[r2SCAN] PdAl3 (P21/m): formation energy = -0.46 eV/atom
[HSE06+D3] Dy2Te4SO14 (P-1): formation energy = -1.86 eV/atom
[r2SCAN+rVV10] Ti3Sn2O10 (Cmm2): formation energy = -2.78 eV/atom
[r2SCAN+D4] TaRhTe4 (Pmn21): formation energy = -0.47 eV/atom
[r2SCAN+D4] SmTe3 (samarium tritelluride) (Cmcm): formation energy = -1.14 eV/atom
[r2SCAN+rVV10] Li2Ga7 (C2/m): formation energy = -0.22 eV/atom
[r2SCAN] NdMgNi4H4 (Pmn2_1): formation energy = -0.29 eV/atom
[r2SCAN] Ba2PtIn3 (Cm): formation energy = -0.69 eV/atom